Simulation summary

Calculations on a free-standing (101) slab of polar orthorhombic (Pca21) HfO₂ with 6 cation layers (polarized along c, with OH⁻ and H⁺ bound to the positive and negative surfaces respectively, each at a coverage of 1 per 36 Å²) with r2SCAN on r2SCAN+rVV10 geometries (remark: not checked against measurements) yield a specific surface energy (mean of both faces, relative to the crystal and free H2O at 0 K) of 1.34 J m-2, a ΔE vs. bulk m-phase (P21/c) and free H₂O at 0 K of 568.0 meV per cation, a parent bulk phase energy with the monoclinic (P21/c) bulk set to zero of 61.7 meV per cation and an energy of reaction of the pristine film with H₂O, per charge pair formed on its faces (negative if exothermic) of -3.390 eV.
Calculations on a free-standing wurtzite (P6_3mc) ZnO(101̄0) slab with 3 cation layers (pristine surface) with one-shot HSE06 on r2SCAN+rVV10 orbitals and geometries (remark: not checked against measurements) yield a specific surface energy (mean of both faces) of 1.00 J m-2 and a ΔE vs. bulk WZ (P63mc) of 348.7 meV per cation.
With r2SCAN on r2SCAN+rVV10 geometries, we obtain for a free-standing (112) film of 8 cation layers cut from tetragonal (P42/nmc) ZrO2 (indexed on a 3.6 × 3.6 × 5.2 Å cell, with 1 × (O replaced by 2 Cl) on each face per 37 Å² cell) (remark: not checked against measurements; it may have no barrier to the lower form; only metastable) a specific surface energy (mean of both faces, relative to the crystal and free HCl and H2O at 0 K) of 0.53 J m-2, an energy measured from bulk monoclinic (P21/c) and reservoirs of free HCl and H₂O at 0 K of 232.5 meV per cation, a reaction energy relative to the bare film per O replaced by 2 Cl, consuming HCl and releasing H₂O (negative if favorable) of -2.730 eV and a magnitude of the vacuum-level offset between the two faces of 0.00 eV.
With PBEsol on r2SCAN+rVV10 geometries, we obtain for a free-standing (100) slab of nonpolar orthorhombic (Pbcn) Hf₀.₅Zr₀.₅O₂ with 4 cation layers (indexed with a = 4.9 Å, b = 5.7 Å, c = 5.2 Å, alternating Hf/Zr layers, no adsorbates) (remark: not checked against measurements) a specific surface energy (mean of both faces) of 1.86 J m-2, an energy with respect to the bulk monoclinic (P21/c) phase of 1005.0 meV per cation, a parent bulk phase energy with the monoclinic (P21/c) bulk set to zero of 146.2 meV per cation and a magnitude of the vacuum-level offset between the two faces of 0.00 eV.
Calculations on the (201) surface of TiSi (Pnma) (outer planes as cut: TiSi/Si/Si/TiSi at depths of 0.0/0.6/0.9/1.5 Å, axes: 6.5 × 3.6 × 5.0 Å) with optB88-vdW//rev-vdW-DF2 (remark: not checked against measurements) yield a specific surface energy (at mid-range chemical potentials) of 2.54 J m-2.